Simulation summary

harmonic transition-state theory on r²SCAN+rVV10//rev-vdW-DF2 gives the reaction CH2OH* → CHOH* + H* on Ru(0001) precovered with 3.9 O per nm² (1.02 nm² cell) (remark: the same calculation in rev-vdW-DF2 missed its lab check on clean surfaces' barriers) a log10(kf/s⁻¹) at 200 °C of 8.8, a log10(kf/s⁻¹) at 300 °C of 9.5, a log10(kf/s⁻¹) at 400 °C of 10.1 and a log10 of the reverse rate constant in s⁻¹ at 300 °C, per site at unit coverages of 7.0.
harmonic transition-state theory on RPBE//rev-vdW-DF2 gives C2H2(ads) → 2 CH(ads) on Mo3Si(110) with Si termination a log10(kf/s⁻¹) at 200 °C of 3.1, a log10(kf/s⁻¹) at 300 °C of 4.9, a log10(kf/s⁻¹) at 400 °C of 6.2, a log10 of the reverse rate constant in s⁻¹ at 300 °C, per site at unit coverages of 7.8 and a log10 of the probability of reaction per surface impingement from the gas at 300 °C of 0.0.
harmonic transition-state theory on optB88-vdW//rev-vdW-DF2 gives the reaction SiCl2* → SiCl* + Cl* on Mo(111) (remark: the same calculation in rev-vdW-DF2 missed its lab check on barriers; further bonds break past the saddle) a log10(kf/s⁻¹) at 200 °C of 12.2, a log10(kf/s⁻¹) at 300 °C of 12.3, a log10(kf/s⁻¹) at 400 °C of 12.4, a log10 of the reverse rate constant in s⁻¹ at 300 °C, per site at unit coverages of 1.6 and a log10 of the probability of reaction per surface impingement from the gas at 300 °C of 0.0.
harmonic transition-state theory on optB88-vdW//rev-vdW-DF2 predicts that the reaction Ti(Cp)* + H* → Ti* + CpH* on Al-terminated Al3Ti(110) (remark: the same calculation in rev-vdW-DF2 missed its lab check on barriers; the saddle is only one stage's, and another may be higher; DFT didn't follow the whole path) has a 200 °C forward rate constant per site at unit coverages, log10(k/s⁻¹) of -17.8, a 300 °C forward rate constant per site at unit coverages, log10(k/s⁻¹) of -12.5, a 400 °C forward rate constant per site at unit coverages, log10(k/s⁻¹) of -8.9 and a log10 of the reverse rate constant in s⁻¹ at 300 °C, per site at unit coverages of 6.7.
harmonic transition-state theory on RPBE//rev-vdW-DF2 gives detachment of CH3C(O)CHC(CH2)O from the Pt adatom of Pt(CH3C(O)CHC(CH2)O)* on Pt(111), with CH3C(O)CHC(CH2)O remaining on the surface a log10(kf/s⁻¹) at 200 °C of 3.7, a log10(kf/s⁻¹) at 300 °C of 5.4, a log10(kf/s⁻¹) at 400 °C of 6.6 and a log10 of the reverse rate constant in s⁻¹ at 300 °C, per site at unit coverages of 9.5.
harmonic transition-state theory on r²SCAN+rVV10//rev-vdW-DF2 predicts that the reaction SiH(CH3)2* → SiHCH3* + CH3* on Ni(111) (remark: the same calculation in rev-vdW-DF2 missed its lab check on barriers) has a log10(kf/s⁻¹) at 200 °C of 5.7, a log10(kf/s⁻¹) at 300 °C of 6.8, a log10(kf/s⁻¹) at 400 °C of 7.6 and a log10 of the reverse rate constant in s⁻¹ at 300 °C, per site at unit coverages of 6.4.
harmonic transition-state theory on r²SCAN+rVV10//rev-vdW-DF2 predicts that the surface reaction Ir(C2H4)2_ads → Ir(C2H4)_ads + C2H4_ads at the Al/Ir-terminated (110) surface of IrAl (remark: the same calculation in rev-vdW-DF2 missed its lab check on barriers) has a log10(kf/s⁻¹) at 200 °C of 5.6, a log10(kf/s⁻¹) at 300 °C of 6.9, a log10(kf/s⁻¹) at 400 °C of 7.8 and a log10 of the reverse rate constant in s⁻¹ at 300 °C, per site at unit coverages of 4.9.
harmonic transition-state theory on r²SCAN+rVV10//rev-vdW-DF2 predicts that the reaction star-C4* → CCC* + C* on Al/Rh-terminated RhAl(110) (star-C4: three bare carbon atoms around a fourth) (remark: the same calculation in rev-vdW-DF2 missed its lab check on barriers) has a log10(kf/s⁻¹) at 200 °C of 5.0, a log10(kf/s⁻¹) at 300 °C of 6.5, a log10(kf/s⁻¹) at 400 °C of 7.6 and a log10 of the reverse rate constant in s⁻¹ at 300 °C, per site at unit coverages of 0.0.
harmonic transition-state theory on RPBE//rev-vdW-DF2 gives the reaction Ti(N(CH3)2)2(NH2)* → Ti(N(CH3)2)(NH2)* + N(CH3)2* on N/Ti-terminated TiN(100) a log10(kf/s⁻¹) at 200 °C of -3.2, a log10(kf/s⁻¹) at 300 °C of -0.5, a log10(kf/s⁻¹) at 400 °C of 1.4 and a log10 of the reverse rate constant in s⁻¹ at 300 °C, per site at unit coverages of 3.9.
harmonic transition-state theory on RPBE//rev-vdW-DF2 predicts that PF2(ads) → PF(ads) + F(ads) on Si-terminated tetragonal MoSi2(112) has a log10(kf/s⁻¹) at 200 °C of 3.3, a log10(kf/s⁻¹) at 300 °C of 4.9, a log10(kf/s⁻¹) at 400 °C of 6.0 and a log10 of the reverse rate constant in s⁻¹ at 300 °C, per site at unit coverages of -6.3.
harmonic transition-state theory on RPBE//rev-vdW-DF2 gives the Cl-transfer step from adsorbed SiCl2(CH3)2 to the Cu(111) surface, SiCl2(CH3)2* → SiCl(CH3)2* + Cl* (remark: the reactant is unbound in this method, so this means little) a log10(kf/s⁻¹) at 200 °C of -2.0, a log10(kf/s⁻¹) at 300 °C of 0.5 and a log10(kf/s⁻¹) at 400 °C of 2.3.
harmonic transition-state theory on optB88-vdW//rev-vdW-DF2 gives the reaction Al(CH3)2Br* → Al(CH3)Br* + CH3* on Al-terminated γ-TiAl(110) (remark: the same calculation in rev-vdW-DF2 missed its lab check on barriers; the saddle has no imaginary mode on a rigid slab) a log10(kf/s⁻¹) at 200 °C of 12.4, a log10(kf/s⁻¹) at 300 °C of 12.4, a log10(kf/s⁻¹) at 400 °C of 12.4, a log10 of the reverse rate constant in s⁻¹ at 300 °C, per site at unit coverages of 11.0 and a log10 of the probability of reaction per surface impingement from the gas at 300 °C of 0.0.
harmonic transition-state theory on optB88-vdW//rev-vdW-DF2 gives the reaction CO* → C* + O* on Ni/Si-terminated NiSi(010) (axes b < a < c) (remark: the same calculation in rev-vdW-DF2 missed its lab check on barriers) a log10(kf/s⁻¹) at 200 °C of -0.1, a log10(kf/s⁻¹) at 300 °C of 2.0, a log10(kf/s⁻¹) at 400 °C of 3.4, a log10 of the reverse rate constant in s⁻¹ at 300 °C, per site at unit coverages of -5.7 and a log10 of the probability of reaction per surface impingement from the gas at 300 °C of -3.6.
harmonic transition-state theory on r²SCAN+rVV10//rev-vdW-DF2 predicts that the reaction Cu(CH3C(O)CHC(CH2)O)* → Cu* + CH3C(O)CHC(CH2)O* on Al-terminated θ-CuAl2(001) (remark: the same calculation in rev-vdW-DF2 missed its lab check on barriers) has a log10(kf/s⁻¹) at 200 °C of 9.5, a log10(kf/s⁻¹) at 300 °C of 10.1 and a log10(kf/s⁻¹) at 400 °C of 10.5.
harmonic transition-state theory on optB88-vdW//rev-vdW-DF2 predicts that the reaction CH3CH* → CH2CH* + H* on Al/Ni-terminated NiAl(110) (remark: the same calculation in rev-vdW-DF2 missed its lab check on barriers) has a log10(kf/s⁻¹) at 200 °C of 6.7, a log10(kf/s⁻¹) at 300 °C of 7.7, a log10(kf/s⁻¹) at 400 °C of 8.4 and a log10 of the reverse rate constant in s⁻¹ at 300 °C, per site at unit coverages of 7.0.
harmonic transition-state theory on r²SCAN+rVV10//rev-vdW-DF2 predicts that the fragmentation of cyclo[C(CH2CH3)(SiH)CHCHCHCH] into ethylcyclopentadienyl and SiH (all species adsorbed) on the Ru/Si-terminated (110) plane of RuSi in its CsCl-type phase (remark: the same calculation in rev-vdW-DF2 missed its lab check on barriers) has a log10(kf/s⁻¹) at 200 °C of 6.3, a log10(kf/s⁻¹) at 300 °C of 7.6, a log10(kf/s⁻¹) at 400 °C of 8.5 and a log10 of the reverse rate constant in s⁻¹ at 300 °C, per site at unit coverages of 8.8.